DFT results

Q: What does r²SCAN+SOC give for the neutral Se vacancy (V_Se) in CdZn2SeTe2 (C222) (24-atom cell, chemical potentials of the pure elements) (remark: doubtful: it includes the strain energy of another functional's geometry)?
A: The defect formation energy is 3.68 eV.

Q: What does r2SCAN give for Al2O3 (010) (C2/c) (8.6 Å slab)?
A: The ionization potential is 7.32 eV.

Q: What does r2SCAN give for SrCaPd2O6 (Amm2)?
A: The calculated band gap is 0.89 eV.

Task: estimate the LDA result for a substitutional Cd impurity at the Tl site (Cd_Tl) (site 2 of 2) in LaScTl2Se4 (P2/m) (substituted fraction x = 1/8) (remark: doubtful).
Answer: net spin moment of the cell 0.279 μB and largest spin moment on one atom 0.119 μB

Experiment gives LaCrO3 (Pnma) a band gap of 3.21 eV (powder).
Task: estimate the r2SCAN result for rhombohedral perovskite LaCrO3 (remark: not the ground state).
Answer: calculated band gap 1.63 eV

Task: estimate the PET-OMat-S (machine-learned potential) result for the (100) surface of Mg3PdCu (Cmcm) (4.5 Å film).
Answer: surface energy 0.89 J/m²

Q: What does HISS give for the (11-20) surface of HgZn3Se4 (P3m1) (10.1 Å film)?
A: The calculated band gap is 2.48 eV.

Q: What does HSE03 give for Zr3ZnO (110) (Cmcm) (12.9 Å slab) (remark: doubtful: it includes the strain energy of another functional's geometry)?
A: The surface energy is 1.90 J/m².

Q: What does r2SCAN give for Li14Mn2O9 (P-3)?
A: The lattice constant a is 5.794 Å, the lattice constant c is 7.980 Å, the density is 2.513 g/cm³, the mean distance to the nearest neighbour is 1.894 Å and the mean distance from Mn to its 4 nearest neighbours is 1.998 Å.

Q: What does HSE06 give for a neutral Ga vacancy in InGaAl3P5 (P1) (40-atom cell) (remark: doubtful: the cells may be in different spin or electronic states, so their differences needn't come from the stated change)?
A: The calculated widest gap near the Fermi level is 1.712 eV and the calculated gap between filled and empty levels is 0.000 eV.

Q: What does HSE06 give for a substitutional Br impurity at the Te site (Br_Te) (next to 1 Pd, 2 Pt and 1 Se) in PtPdTe2Se2 (Pc) (substituted fraction x = 1/8)?
A: The calculated gap between filled and empty levels is 0.000 eV.

Task: estimate the PBEsol+DMFT result for the neutral Cr vacancy (V_Cr) (site 2 of 2) in MgFeCr4O8 (Imm2) (28 atoms per supercell).
Answer: largest lasting moment of a d shell in the paramagnet 4.750 μB and largest instantaneous moment of a d shell 4.775 μB

Q: What does mBEEF give for HfTi2TaS2Te5Se (Pm) (remark: doubtful: it includes the strain energy of another functional's geometry)?
A: The energy of mixing from Hf3TaS2Te5Se and Ti3TaS2Te5Se in the Pm structure is -15.54 meV/atom.

Q: What does HSE06 give for Zr4InGeN2 (11-20) (P-6m2) (6.5 Å slab)?
A: The density of states within about 0.2 eV of the Fermi level is 0.419 states/eV per atom.

Q: What does r2SCAN give for Y3MgZnGa (Cm)?
A: The volume is 23.9 Å³ per atom.

Task: estimate the HSE06 result for a substitutional P impurity at the Ge site (P_Ge) in orthorhombic CuGeO3 (substituted fraction x = 1/6) (remark: not the ground state; doubtful: it includes the strain energy of another functional's geometry).
Answer: substitution energy -0.66 eV